Simulation summary

When the (11-20) surface of GaAl7 in R-3m (6.9 Å film) is calculated with PET-MAD-S 1.6 (machine-learned potential), the E_surf is 1.02 J/m^2.
When the (110) surface of HfCd in P4/nmm (8.6 Å film) is calculated with PBE (remark: doubtful: it includes the strain energy of another functional's geometry), the E_surf is 1.37 J/m^2.
We ran PBE on RbBa2PCl2(11-20) surface in P-6m2 (film thickness 6.7 Å) (remark: doubtful: it includes the strain energy of another functional's geometry) and found that its E_surf is 0.44 J/m^2.
When phenacite-type germanium nitride(0001) surface (film thickness 6.2 Å) is calculated with PET-OMAD-S+D3(BJ) (machine-learned potential), the E_surf is 2.34 J/m^2.
When Ta2NbC3(0 0 1) surface in I4/mmm (film thickness 20.0 Å) is calculated with PBE (remark: doubtful: it includes the strain energy of another functional's geometry), the E_surf is 1.50 J/m^2.
We ran MACE-MPA-0 (machine-learned potential) on the (110) surface of TiNbRu2 in P4/mmm (6.6 Å film) and found that its E_surf is 2.23 J/m^2.
We ran PBEsol on orthorhombic nickel germanide(1 0 0) surface (film thickness 10.8 Å) (remark: doubtful: it includes the strain energy of another functional's geometry) and found that its E_surf is 2.07 J/m^2.
When ordered ZnS0.6Se0.4(11-20) surface in R3m (film thickness 3.8 Å) is calculated with optB86b-vdW+U (remark: doubtful: it includes the strain energy of another functional's geometry), the E_surf is 0.51 J/m^2.
We ran PBE on the (110) surface of TiS2 in I-42d (9.5 Å film) (remark: doubtful: it includes the strain energy of another functional's geometry) and found that its E_surf is 0.02 J/m^2.
When the (001) surface of rock-salt NaCl in Fm-3m (14.0 Å film) is calculated with PBE, the E_surf is 0.14 J/m^2. Measurements on the (001) surface of NaCl (Fm-3m) find a surface energy of 0.3 J/m² ((001) face, extrapolated to 0 K, cleavage or contact angle).
When orthorhombic barium fluoride(0 1 0) surface in Pnma (film thickness 6.2 Å) is calculated with PBE, the E_surf is 0.46 J/m^2. In the lab, BaF2 (Fm-3m) shows a surface energy of 0.28 J/m² (single crystal, solid-vapour).
When C38-type manganese aluminum germanide(1 0 0) surface (film thickness 9.6 Å) is calculated with SevenNet-0 (machine-learned potential), the E_surf is 0.96 J/m^2.
When NbSiC2(11-20) surface in R3m (film thickness 6.4 Å) is calculated with PET-OMat-S (machine-learned potential), the E_surf is 1.74 J/m^2.
When ordered MgS0.6Se0.4(0 1 0) surface in Cm (film thickness 8.2 Å) is calculated with r2SCAN (remark: doubtful: it includes the strain energy of another functional's geometry), the E_surf is 0.61 J/m^2.
When the (11-20) surface of VWCN in R3m (7.5 Å film) is calculated with PBEsol, the E_surf is 2.53 J/m^2.
We ran RPBE on YTaC2(11-20) surface in R-3m (film thickness 6.5 Å) (remark: doubtful: it includes the strain energy of another functional's geometry) and found that its E_surf is 2.09 J/m^2.